compound	space group	theory	result
TiSb2Rh9	P-3m1	PET-OMAD-S (machine-learned potential)	elastic constant C44 92.40 GPa; Poisson's ratio (Hill average) 0.280; longitudinal speed of sound in a polycrystal 5.507 km/s; transverse speed of sound in a polycrystal 3.042 km/s; elastic Debye temperature 413.7 K
intermetallic TiNbCu6	P4/mmm, tetragonal	SevenNet-0 (machine-learned potential)	elastic constant C44 52.15 GPa; Poisson's ratio (Hill average) 0.412; longitudinal speed of sound in a polycrystal 4.784 km/s; transverse speed of sound in a polycrystal 1.850 km/s; elastic Debye temperature 263.3 K
MgGeAs2	I-42d	PET-OMAD-S (machine-learned potential)	elastic constant C44 32.48 GPa; highest zone-centre vibration of the computed cell 286.3 cm⁻¹; Poisson's ratio (Hill average) 0.305; longitudinal speed of sound in a polycrystal 4.593 km/s; transverse speed of sound in a polycrystal 2.431 km/s; elastic Debye temperature 278.0 K
SrTaNO2	P4mm, tetragonal	SevenNet-0+D3(BJ) (machine-learned potential)	elastic constant C44 86.95 GPa; Poisson's ratio (Hill average) 0.261; longitudinal speed of sound in a polycrystal 6.117 km/s; transverse speed of sound in a polycrystal 3.480 km/s; elastic Debye temperature 485.3 K
intermetallic Ni2AuAl	P4/mmm, tetragonal	SevenNet-0 (machine-learned potential)	elastic constant C44 60.32 GPa; Poisson's ratio (Hill average) 0.367; longitudinal speed of sound in a polycrystal 4.508 km/s; transverse speed of sound in a polycrystal 2.068 km/s; elastic Debye temperature 293.9 K
CaMg2N2O8	P-3, trigonal	MACE-MPA-0 (machine-learned potential)	elastic constant C44 15.42 GPa; Poisson's ratio (Hill average) 0.356; longitudinal speed of sound in a polycrystal 6.355 km/s; transverse speed of sound in a polycrystal 3.002 km/s; elastic Debye temperature 434.5 K
MgAs2	I4122	GGA-PBEsol	elastic constant C44 22.38 GPa; highest zone-centre vibration of the computed cell 300.7 cm⁻¹; Poisson's ratio (Hill average) 0.325
AgCu2SbS4	I-42m	r²SCAN	elastic constant C44 27.68 GPa; Poisson's ratio (Hill average) 0.358; longitudinal speed of sound in a polycrystal 4.520 km/s; transverse speed of sound in a polycrystal 2.124 km/s; elastic Debye temperature 258.6 K
lithium lutetium telluride (LiLuTe2)	R-3m, rhombohedral	PET-MAD-S 1.6 (machine-learned potential)	elastic constant C44 16.92 GPa; Poisson's ratio (Hill average) 0.238; longitudinal speed of sound in a polycrystal 3.149 km/s; transverse speed of sound in a polycrystal 1.847 km/s; elastic Debye temperature 202.4 K
InGa5B2As8	R3m, rhombohedral	MACE-MPA-0 (machine-learned potential)	elastic constant C44 27.08 GPa; Poisson's ratio (Hill average) 0.301; Vickers hardness (empirical estimate) 4.715 GPa; longitudinal speed of sound in a polycrystal 4.641 km/s; transverse speed of sound in a polycrystal 2.474 km/s; elastic Debye temperature 293.4 K
intermetallic LaAgMgCd4	P4/mmm, tetragonal	PET-OMAD-S (machine-learned potential)	elastic constant C44 25.61 GPa; Poisson's ratio (Hill average) 0.323; longitudinal speed of sound in a polycrystal 3.376 km/s; transverse speed of sound in a polycrystal 1.727 km/s; elastic Debye temperature 198.8 K
intermetallic TaAuAl	I4mm, tetragonal	PET-OMAD-S (machine-learned potential)	elastic constant C44 96.57 GPa; Poisson's ratio (Hill average) 0.346; longitudinal speed of sound in a polycrystal 4.199 km/s; transverse speed of sound in a polycrystal 2.039 km/s; elastic Debye temperature 269.4 K